Calculated properties

Mg in fcc Cu (at the Σ3 (111)[1-10] coherent twin STGB) (Cu-site substitution, solute areal density 1.51 nm⁻²) was studied in LAK + Landauer transport (remark: the same calculation in r2SCAN missed its lab check on pure metals' clean boundaries; the solute hardly binds there; the solute's site lies off the boundary plane; may not be converged), where its RA_doped − RA_clean equals 0.0045 fΩ m², its resistance-area product equals 0.0302 fΩ m², its mean electron reflection probability equals 3.26 % and its area-normalised Landauer conductance, G/A equals 1.079 ×10¹⁵ S/m².
Within PBEsol + Landauer transport, hydrogen at a Σ7 (321)[-111] symmetrical tilt grain boundary in face-centered cubic iridium (interstitial segregant, 1.21 atoms/nm² of boundary) (remark: the same calculation in r2SCAN missed its lab check on pure metals' clean boundaries; may not be converged) is found to have a RA_doped − RA_clean of -0.029 fΩ m², a resistance-area product of 0.695 fΩ m², a mean electron reflection probability of 58.4 % and an area-normalised Landauer conductance, G/A of 0.8399 ×10¹⁵ S/m².